formula, system, theory, remark, result
"thermal ALD of nickel films on Ni(111) from Ni(CO)4, with O3 as the second reactant", "doses: 10 Pa for 2 s then 100 Pa for 10 s, with 5 s purges", a mean-field microkinetic model on rev-vdW-DF2 (worse than guessing on published processes), "this model missed its lab check; the growth of metal is probably false, as such processes give oxides; may miss an oxide, with no Hubbard U; the model has no sink for the precursor's carbon, so any that stays limits growth; saturation is unsure, as dense layers rebuild the surface; unlimited, CVD-like growth from an endless supply of gas", net Ni growth per cycle at 100 °C 7.4 atoms/nm²; net Ni growth per cycle at 200 °C 2200 atoms/nm²
"thermal atomic layer deposition of NiSi on the Ni/Si-terminated NiSi(111) surface using sequential bis(ethylcyclopentadienyl)nickel, SiH4 and H2 pulses", "doses: 10 Pa for 2 s then 100 Pa for 10 s then 100 Pa for 10 s, with 5 s purges", a mean-field microkinetic model on r2SCAN+rVV10//rev-vdW-DF2 (worse than guessing on published processes), "this model missed its lab check; growth from the precursor alone may be false; the model has no sink for the precursor's carbon, so any that stays limits growth; no growth of NiSi; that may be false, as this functional puts deposition too far uphill", net Ni growth per cycle at 100 °C 0.030 atoms/nm²; net Si growth per cycle at 100 °C 0.073 atoms/nm²